Computed values

r²SCAN+rVV10 run on tetragonal TaMoN (001)/cubic TiC (100) finished: work per unit area to separate the interface into two free surfaces = 4.40 J/m², shortest nearest-neighbour distance across the interface = 2.16 angstrom, Φ(TaMoN) − Φ(TiC) = -1.78 eV
r²SCAN+rVV10 run on Fm-3m Au(100) on Fd-3m ZnCr2O4(100) finished: shortest nearest-neighbour distance across the interface = 2.28 angstrom